First-principles data

Within r2SCAN+rVV10, the band of the Ge-H stretch of GeH bonded to Ge and two Si (one mode per cell) at the reacting site before the step Cl* + H* → HCl(g) (at the two atoms of one dimer (Ge-Cl and Ge-H)) on otherwise unpassivated Si(001)-2×1 surface (2.4 nm² per periodic cell) (remark: not checked against measurements) is found to have an infrared intensity (per cell, field normal to the surface) of 17 km/mol.